Simulation summary

monoanion [Cr(C2H5O7P2)(OH)(H2O)3]⁻ in water solution, octahedral, quartet, ligand bound by 2 phosphoryl O, protonated at alcohol O and phosphoryl O; ligand, in any protonation state: 1-hydroxyethane-1,1-diphosphonate; ωB97M-V/SMD//B3LYP-D4 with no outer waters; lowest Wiberg bond order from chromium to the ligand's P-bound O: 0.46; highest Wiberg bond order from Cr to the ligand's phosphoryl O: 0.50; WBO(Cr–OH): 0.52; lowest Wiberg index between chromium and an aqua ligand: 0.27; largest Cr–water Wiberg bond order: 0.29